Computed values

compound	symmetry	system	method	calculated Eg [eV]	experimental value
intermetallic YPd5Al4	P4/mmm	on the lattice of ScPd5Al4	HSE03	0.00	-
AlAgGeS4	I-4	+1% uniaxial strain along [001]	TASK	2.83	-
strontium calcium silicide (Sr3Ca3Si10)	C2	-	DFT (PBEsol)	0.00	-
Ti2Ta3Si4	P21/c	on the lattice of Hf2Ta3Si4	r2SCAN meta-GGA	0.00	-
Sn4K4As2SbP	Cm	-	HSE12	1.06	-
zirconium tantalum tin selenide (ZrTa2SnSe8)	P2/m	+2% uniaxial strain along [010]	HSE06 hybrid DFT	0.00	-
intermetallic BaMg2Au2	I4/mmm	-0.75% uniaxial strain along [001]	HSE06 hybrid DFT	0.00	-
intermetallic Hf2Ru	I4/mmm	-	AM05	0.00	-
zincblende CdS	F-43m	-	DD-RSH-CAM	2.60	band gap 2.5 eV (cubic, 298 K)
S	Pnnm	+2.4% biaxial strain in the (010) plane, other dimensions held	rev-vdW-DF2	2.04	unstrained S (Fddd): band gap 2.65 eV (direct)
Sn3Pb2HgTe5Se	Cm	-	WC	0.00	-
Rb2HfClBr5	I4mm	-	HSE06 hybrid DFT	4.42	-